{"formula": "α-cristobalite SiO2(101) with 4.9 single silanols per nm²", "case": "band of the Hf-O stretch of OH bonded to Al and Hf (mixed with the Al-O stretch of OH bonded to Al and Hf; one mode per cell) at the reacting site after the step Hf-O-H* + AlMe3 → Hf-O-AlMe2* + CH4 (earlier: HfCl4 binds at O-H and loses Cl as HCl, then H2O replaces the grafted group's Cl with OH, releasing HCl (three times)), 1.6 nm² cell", "xc": "rev-vdW-DF2", "remark": "not checked against measurements; the product may have lower forms", "IR intensity per cell with the field normal to the surface [km/mol]": 0.8}
{"formula": "β-Si3N4(0001) covered with NH2 (6.0 nm⁻²) and NH (6.0 nm⁻²)", "case": "band of the symmetric N-H stretch of hydrogen-bonded NH2 bonded to Hf and Si (one mode per cell) at the reacting site before the step N-H* + N-HfCl3* → (N)2HfCl2* + HCl (earlier: HfCl4 binds at N-H and loses Cl as HCl), simulation cell of 1.5 nm²", "xc": "rev-vdW-DF2", "remark": "not checked against measurements", "IR intensity per cell with the field normal to the surface [km/mol]": 9.8}
{"formula": "adsorbate-free Cu(111)", "case": "band of the C-O stretch of CO bonded to three Cu (one mode per cell) at the reacting site after the step Mo(CO)6 → Mo(CO)5* + CO*, simulation cell of 0.9 nm²", "xc": "r2SCAN+rVV10", "remark": "not checked against measurements; the product may have lower forms", "IR intensity per cell with the field normal to the surface [km/mol]": 30}
{"formula": "adsorbate-free Ir(111)", "case": "band of the rock of CH3 bonded to N (the 2nd highest in wavenumber of 3 such; one mode per cell) at the reacting site after the step SiMe3* → SiMe2* + Me* (earlier: SiMe3(NMe2) dissociates at its bond to NMe2), simulation cell of 1.0 nm²", "xc": "r2SCAN+rVV10", "remark": "not checked against measurements; the product may have lower forms", "IR intensity per cell with the field normal to the surface [km/mol]": 0.0}
{"formula": "mixed adlayer of H2S, SH and H on sphalerite-structure ZnS(110), formed by adsorbing one molecule per top-layer Zn and dissociating a third of the molecules", "case": "band of the less bonded S-H stretch of hydrogen-bonded SH2 bonded to Zn (2 modes per cell) at the reacting site before the step S-H* + MoO2Cl2 → S-MoO2Cl* + HCl, simulation cell of 1.2 nm²", "xc": "rev-vdW-DF2", "remark": "not checked against measurements", "IR intensity per cell with the field normal to the surface [km/mol]": 0.5}
{"formula": "hydroxylated hexagonal La2O3(0001) at a coverage of 10.0 OH per nm²", "case": "band of the La-O stretch of O bonded to Hf and three La (the higher in wavenumber of 2 such; one mode per cell) at the reacting site after the step O-H* + O-HfCl3* → (O)2HfCl2* + HCl (earlier: HfCl4 binds at O-H and loses Cl as HCl), simulation cell of 1.2 nm²", "xc": "r2SCAN+rVV10", "remark": "not checked against measurements; one of several forms of this termination; the product may have lower forms; less sure, as it couples to atoms that were held", "IR intensity per cell with the field normal to the surface [km/mol]": 31}
{"formula": "hydroxylated monoclinic HfO2(-111), with 2.3 terminal OH and 2.3 bridging OH per nm²", "case": "band of the antisymmetric Ti-Cl stretch of Cl bonded to Hf and Ti (mixed with the antisymmetric Hf-O stretch of OH bonded to two Hf; one mode per cell) at the reacting site after the step O-H* + TiCl4 → O-TiCl3* + HCl, 1.3 nm² cell", "xc": "rev-vdW-DF2", "remark": "not checked against measurements; the product may have lower forms; less sure, as it couples to atoms that were held", "IR intensity per cell with the field normal to the surface [km/mol]": 0.1}
{"formula": "adsorbate-free Si(100) with tilted dimers in a p(2×2) arrangement", "case": "band of the rock of CH3 bonded to N (mixed with the antisymmetric N-C stretch of CH3 bonded to N; the 3rd highest in wavenumber of 3 such; 2 modes per cell) at the reacting site after the step HfCp(NMe2)3 → Hf(C5H5)(NMe2)2* + NMe2*, simulation cell of 1.2 nm²", "xc": "rev-vdW-DF2", "remark": "not checked against measurements; the product may have lower forms", "IR intensity per cell with the field normal to the surface [km/mol]": 2.0}
{"formula": "amorphous InGaZnO4 with 6.9 OH per nm²", "case": "band of the Si-H stretch of SiH3 bonded to O (the highest in wavenumber of 3 such; one mode per cell) at the reacting site after the step O-H* + SiH3(NiPr2) → O-SiH3* + HNiPr2, 1.2 nm² cell", "xc": "DFT-PBEsol", "remark": "not checked against measurements; one small patch, and a learned potential made the glass; the product may have lower forms", "IR intensity per cell with the field normal to the surface [km/mol]": 43}
{"formula": "hydroxylated (0001) surface of α-Al2O3 at a bridging OH coverage of 15.3 nm⁻²", "case": "band of the bend of OH bonded to two Al (the 2nd highest in wavenumber of 3 such; one mode per cell) at the reacting site after the step O-H* + SiPh(OMe)3 → O-SiPh(OMe)2* + MeOH, simulation cell of 1.4 nm²", "xc": "r2SCAN+rVV10", "remark": "not checked against measurements; the product may have lower forms", "IR intensity per cell with the field normal to the surface [km/mol]": 27}
{"formula": "adsorbate-free Ru(0001)", "case": "band of the skeletal bend at N bonded to two C and two Ru (mixed with the rock of CH3 bonded to N; skeletal bend at N bonded to two C, Ru and Ti; the higher in wavenumber of 2 such; 2 modes per cell) at the reacting site after the step Ti(NMe2)4 → Ti(NMe2)3* + NMe2*, simulation cell of 1.0 nm²", "xc": "rev-vdW-DF2", "remark": "not checked against measurements; the product may have lower forms", "IR intensity per cell with the field normal to the surface [km/mol]": 2.5}
{"formula": "AlN(10-10) passivated with one NH2 group on every outermost Al and one H atom on every outermost N", "case": "band of the symmetric Hf-N stretch of NH2 bonded to Hf (one mode per cell) at the reacting site before the step N-H* + N-Hf(NH2)3* → (N)2Hf(NH2)2* + NH3 (earlier: HfCl4 binds at N-H and loses Cl as HCl, then NH3 replaces the grafted group's Cl with NH2, releasing HCl (three times)), simulation cell of 0.9 nm²", "xc": "rev-vdW-DF2", "remark": "not checked against measurements", "IR intensity per cell with the field normal to the surface [km/mol]": 78}
{"formula": "bare anatase TiO2(101)", "case": "band of the Mo-O stretch of O bonded to Mo and Ti (one mode per cell) at the reacting site before the step MoO2Cl* → MoO2* + Cl* (earlier: MoO2Cl2 dissociates at its bond to Cl), 1.2 nm² cell", "xc": "r2SCAN+rVV10", "remark": "not checked against measurements", "IR intensity per cell with the field normal to the surface [km/mol]": 43}
{"formula": "H-capped, bilayer-stepped (0001) surface of the 4H polytype of SiC", "case": "band of the bend of CH bonded to three Si (2 modes per cell) at the reacting site before the step H* + H* → H2(g) (at an atom of a step's edge and the lower terrace's nearest (C-H and Si-H); with very narrow terraces), simulation cell of 2.6 nm²", "xc": "rev-vdW-DF2", "remark": "not checked against measurements", "IR intensity per cell with the field normal to the surface [km/mol]": 11}
{"formula": "adsorbate-free Rh(111)", "case": "band of the symmetric C-H stretch of CH3 bonded to Si (3 modes per cell) at the reacting site after the step SiMe3(NMe2) → SiMe3* + NMe2*, simulation cell of 1.0 nm²", "xc": "r2SCAN+rVV10", "remark": "not checked against measurements; the product may have lower forms", "IR intensity per cell with the field normal to the surface [km/mol]": 4.6}
{"formula": "adsorbate-free Mo(110)", "case": "band of the N-C stretch of CH2 bonded to two Mo and N (mixed with the N-C stretch of CH3 bonded to N; one mode per cell) at the reacting site after the step NMe2* → MeN=CH2* + H* (earlier: NMe2 is adsorbed alone), simulation cell of 1.1 nm²", "xc": "r2SCAN+rVV10", "remark": "not checked against measurements; the product may have lower forms", "IR intensity per cell with the field normal to the surface [km/mol]": 2.7}